First-principles data

Within DFT-r2SCAN, the point defect Al_Ni⁰ in NiCuAl (space group P3m1, #156) (27-atom supercell) is found to have a density of states within about 0.4 eV of the Fermi level of 0.509 states/eV per atom.

Within DFT-PBE, a (100) slab of LuNi2B2C (space group I4/mmm, #139) (3.5 Å slab) is found to have a mean distance to the nearest neighbour of 1.807 Å, a distance between the film's outermost nuclei of 2.037 Å and a shortest distance between two atoms of 1.477 Å.